PtAu$_{7}$ (No. 225); r²SCAN; bulk modulus 168 GPa
BaAu$_{3}$Ga (No. 129); r²SCAN; bulk modulus 72 GPa
Ti$_{2}$Rh (No. 63); r²SCAN; bulk modulus 168 GPa
BaTeSe3 (Pnma); r2SCAN+rVV10; bulk modulus 29 GPa